Simulation summary

Calculations on Ti2CoPdCu2Al2 (P-4m2) with DFT-r2SCAN yield a volume per atom of 13.6 Å³ per atom.